## CdBeSe2 (space group Cm)
GGA-PBEsol results
ΔE_f: -0.63 eV atom⁻¹

## tetragonal Ca2AuPd (space group P4/mmm)
OFR2 results
ΔE_f: -0.68 eV atom⁻¹

## trigonal Pb5Ge4Si3 (space group P3m1)
PET-OMat-S (machine-learned potential) results
ΔE_f: 0.31 eV atom⁻¹

## rhombohedral RbCd4P2Bi (space group R-3m)
AM05 results
remark: doubtful: it includes the strain energy of another functional's geometry
ΔE_f: -0.12 eV atom⁻¹

## tetragonal FeCo2Pd (space group P4mm)
vdW-DF-cx results
remark: doubtful: it includes the strain energy of another functional's geometry
ΔE_f: 0.03 eV atom⁻¹

## K2MoOF5 (space group I4mm)
r²SCAN results
ΔE_f: -2.86 eV atom⁻¹

## ZnAl2SnN4 (space group I-42m)
PET-MAD-S 1.6 (machine-learned potential) results
ΔE_f: -0.87 eV atom⁻¹

## rhombohedral SbInSe2 (space group R-3m)
PET-OMAD-S (machine-learned potential) results
ΔE_f: -0.30 eV atom⁻¹

## tetragonal BaMgPtGe2 (space group I-4m2)
r2SCAN+SOC results
ΔE_f: -0.65 eV atom⁻¹

## AlTe (space group F-43m)
DFT-LDA results
ΔE_f: 0.13 eV atom⁻¹

## orthorhombic HfZrC (space group Pmn21)
BEEF-vdW results
ΔE_f: -0.63 eV atom⁻¹

## hexagonal Ni2GaSb (space group P-6m2)
GGA-PBEsol results
ΔE_f: -0.30 eV atom⁻¹